First-principles data

Al diffusion along the Σ7 (21-30)[0001] symmetric tilt grain boundary in hcp Ru / RPBE (remark: the same calculation in r2SCAN missed its lab check; may depend on the cell's width) / migration barrier of the pair of substitutional Al and a vacancy on Ru sites (along [0001]) 1.70 eV / migration barrier of the Al interstitial or interstitialcy (along [4-510]) 3.16 eV